First-principles data

compound	case	theory	remark	IAO partial charge on Si in the ground state [e]
SiO2 on 4H-SiC(0001) and (000-1)	Si atom (bonded to 3 C at 1.90 to 1.91 Å and 1 Si at 2.59 Å; 2.8 Å from the defect's centre; 0.5 Å into the 4H-SiC from the interface at the Si face (0001) of 4H-SiC) at an O vacancy with added 2 H (charge +2; 1.2 Å into the amorphous SiO2 from the interface at the Si face (0001) of 4H-SiC) in a stack	HSE06	one small model of the interface; the passivant doesn't stay bonded at the defect	0.78
Si3N4/Si(111) interface	Si atom (bonded to 4 N at 1.66 to 1.82 Å; 2.3 Å from the defect's centre; 4.6 Å into the amorphous Si3N4 from the interface) at interstitial H (charge +1; 3.3 Å into the amorphous Si3N4 from the interface) in a stack	HSE06	one small model of the interface	1.51
SiO2/Si(001) interface	Si atom (bonded to 4 Si at 2.34 to 2.36 Å; 3.0 Å from the defect's centre; 6.5 Å into the Si from the interface) at interstitial H (charge +1; 7.0 Å into the Si from the interface) in a stack	HSE06	one small model of the interface	-0.01
Si4O5N2 on Si(001)	Si atom (bonded to 1 H at 1.58 Å, 1 O at 1.66 Å, 1 F at 1.70 Å and 2 Si at 2.34 to 2.39 Å; bonded to the added F; 0.9 Å into the Si from the interface) at a regular Si-Si bond with added F (charge -1; 1.0 Å into the Si from the interface) in a stack	HSE06	one small model of the interface; atoms move off their sites; a bond of the stack has broken	0.94
HfO2/SiO2/(001) Si heterostructure	Si atom (bonded to 1 O at 1.68 Å and 3 Si at 2.39 to 2.54 Å; 1.3 Å from the defect's centre; 0.4 Å into the Si from the Si/SiO2 interface at the channel's lower face) at an O vacancy (charge 0; 0.2 Å into the Si from the Si/SiO2 interface at the channel's lower face) in a stack	HSE06	one small model of the interface	0.54
monoclinic HfO2(001) on amorphous SiO2	Si atom (bonded to 3 O at 1.54 to 1.55 Å; 2.6 Å from the defect's centre; 3.4 Å into the amorphous SiO2 from the interface) at an O vacancy (charge +2; 3.4 Å into the amorphous SiO2 from the interface) in a stack	HSE06	one small model of the interface; atoms move off their sites	1.93